{"compound": "NaAcOBr₂", "space_group": "No. 129", "method": "r2SCAN+rVV10", "zz component of the Na electric-field-gradient tensor in its principal axis system [×10²¹ V/m²]": -0.24, "asymmetry parameter of the electric field gradient at Na": 0.00, "Na quadrupolar coupling magnitude [MHz]": 0.592, "highest Na NQR frequency [MHz]": 0.296, "zz component of the Ac electric-field-gradient tensor in its principal axis system [×10²¹ V/m²]": 24.7, "asymmetry parameter of the electric field gradient at Ac": 0.00}